Calculated properties

| compound | system | method | mean N–H bond distance within the group prior to the kick [Å] | N-H distance at its nearest contact with the surface (before the kick) [Å] | pre-recoil total Bader charge of the fragment [e] | q_Bader of the kicked N (before the kick) [e] |
|---|---|---|---|---|---|---|
| aminated monoclinic HfO2(001), with 3.8 bridging NH2 and 3.8 bridging OH per nm², then modified (added HF: 5.7 per nm²) | recoil ejection of NH3 from the surface, centre-of-mass kick of NH3 away from the surface along its normal, not covalently bonded, N lying 0.73 Å below the highest atom, 1.06 nm² cell, 0 K | r²SCAN | 1.02 | 1.74 | 0.05 | -1.26 |